| crystal | functional | d(I_ads–Al_surf), shortest [Å] |
|---|---|---|
| Al-terminated Ni₂Al₃(101̄1) with an adsorbed I atom | rev-vdW-DF2 | 2.83 |